compound  case  theory  remark  cell length a [Å]  unit-cell dimension along the b axis [Å]  unit-cell parameter c [Å]
polar orthorhombic ZrO2 (space group Pca2₁)  (011) film at +2% biaxial strain  DFT-LDA  not checked against measurements  5.318  5.018  5.046